r2SCAN predicts that trigonal CsCu3O2 (space group P-3m1) has an absolute value of eQV_zz/h at the copper nucleus of 39.0 MHz, a frequency of the uppermost Cu NQR line of 19.5 MHz, a Vzz at the O nucleus of 0.86 ×10²¹ V/m², an EFG asymmetry parameter η at the O site of 0.00, an absolute value of eQV_zz/h at the oxygen nucleus of 0.532 MHz and a frequency of the uppermost O NQR line of 0.160 MHz. r2SCAN predicts that rhombohedral PtSi (space group R-3m) has an average net Bader charge per Pt atom of -1.66 e and an average net Bader charge per Si atom of 1.66 e. r2SCAN predicts that tetragonal Sc2CoRh (space group P4/mmm) has a heat of formation of -0.69 eV per atom. HSE06 gives rhombohedral La2H4S (space group R-3m) a calculated minimum direct band gap of 2.91 eV and a calculated energy gap including spin-orbit interaction of 2.80 eV. r2SCAN predicts that rhombohedral Rb2NpIr3O12 (space group R-3m) has a number of 4p electrons per rubidium atom in filled states of 6.0, a mean energy of the filled rubidium 4p states measured from the Fermi level of -10.11 eV, a number of 6d electrons per neptunium atom in filled states of 1.6, a mean energy of the filled neptunium 6d states measured from the Fermi level of -4.38 eV, a number of 5f electrons per neptunium atom in filled states of 3.6 and a mean energy of the filled neptunium 5f states measured from the Fermi level of -1.98 eV. r2SCAN predicts that hexagonal SrPd4Ga6 (space group P-6m2) has an ε2^inter(0.5 eV) of 92, an ε2^inter(0.75 eV) of 92, an ε2^inter(1 eV) of 46, an ε2^inter(1.25 eV) of 29, an ε2^inter(1.5 eV) of 26 and an ε2^inter(2 eV) of 15. HSE06+SOC gives tetragonal CuIn2AsS2 (space group I-4m2) a minimum electron effective mass m*e,min over all directions of 0.090 m₀, a maximum electron effective mass m*e,max over all directions of 0.10 m₀, a m*_DOS (electrons) of 0.090 m₀, an effective conduction band density of states (300 K) of 6.8e+17 cm⁻³, a hole eff. mass of 0.90 m₀ and a hole effective mass along the lightest direction of 0.84 m₀. r2SCAN+rVV10 predicts that AuIn5Se8 (space group C2) has a centre of gravity of the occupied Se 4p states with respect to the top of the valence band of -3.10 eV. r2SCAN gives cubic PuAl3 (space group Pm-3m) a CIELAB lightness L* of 78, an a* coordinate in CIELAB color space of -1, a b* value of 1 and a CIELAB chroma C* of 1. r2SCAN predicts that the 193Ir Mössbauer parameters of cubic NiIrB (space group F-43m) has an iridium isomer shift referenced to metallic iridium of 0.51 mm/s and an electric quadrupole splitting at the iridium nucleus of 0.00 mm/s. r2SCAN predicts that rhombohedral Na4GaIr3S8 (space group R-3m) has a dNN(Ir–S) of 2.40 Å, a dNN(Ga–S) of 2.48 Å and a dNN(Na–S) of 2.80 Å. r2SCAN+rVV10 predicts that monoclinic C4H16ClN8NpO6 (space group C2/c) has an energy above the ground-state hull of 26 meV per atom, a cohesion energy of 4.46 eV per atom, a density ρ of 2.62 g/cm3 and a SOC-corrected formation energy of -0.852 eV per atom. r2SCAN gives CaCoIrAs2 (space group I-4m2) an average Bader volume per Ca atom of 13.5 Å^3, an average Bader volume per Co atom of 13.1 Å^3, an average Bader volume per Ir atom of 21.5 Å^3 and an average Bader volume per As atom of 20.1 Å^3. r2SCAN+rVV10 gives monoclinic La4As2PSe (space group P2/m) an ε2^inter(0.5 eV) of 1.5, an ε2^inter(0.75 eV) of 0.35, an ε2^inter(1 eV) of 0.19, an ε2^inter(1.25 eV) of 0.35, an ε2^inter(1.5 eV) of 1.4 and an ε2^inter(2 eV) of 5.8. r2SCAN gives orthorhombic CuPSe2 (space group Pnma) an optical absorption per unit volume of a small spherical particle in water between 400 and 700 nm of 11 μm²/μm³ and an optical absorption per unit volume of a small spherical particle in water between 700 and 1350 nm of 5.7 μm²/μm³. r2SCAN gives the 121Sb Mössbauer spectrum of Pd5AuSb (space group P4/mmm) a Sb Mössbauer isomer shift with respect to InSb of 1.74 mm/s, an eQV_zz(Sb) of 2.39 mm/s, a Vzz at the Sb nucleus of -5.45 ×10²¹ V/m² and an EFG asymmetry parameter η at the Sb site of 0.00.